Simulation summary

Within HSE06, B on Si's site next to In on Si's site in diamond cubic Si [Fd-3m] (charge -1, spin 1/2, about C3v symmetry, nucleus: Si with 4 Si at 2.36 Å, 5.69 Å from the atom with the most spin, mean of 3 alike) (remark: the isotropic part lacks core polarization) is found to have an isotropic ²⁹Si hyperfine coupling a of -6.45 MHz and an axial ²⁹Si hyperfine coupling b (A∥ = a + 2b) of -1.80 MHz.